MgPb2SSe2 in P-3m1 | r2SCAN | lattice parameter a 4.139 Å | lattice parameter c 10.31 Å
monoclinic C$_{3}$GeSi$_{6}$ in Cm, monoclinic | PBE | DOS within ~0.4 eV of E$_{F}$ 0.100 states/eV per atom
AuLi3 in Fm-3m, Ni substituting for Au, 1 in 8 | PBE | DOS within ~0.4 eV of E$_{F}$ 0.348 states/eV per atom
Nb4C3 in R-3m, O substituting for C (site 2 of 2), 1 in 12 | r2SCAN (remark: doubtful: the average over energy may be far from the value at the Fermi level itself, and can even change the other way) | DOS within ~0.4 eV of E$_{F}$ 0.340 states/eV per atom